{"formula": "BaSnHf2O6", "sg": "P4/mmm, tetragonal", "xc": "vdW-DF-cx", "remark": "doubtful", "hole mass (harmonic mean over directions) [m_e]": 1.438}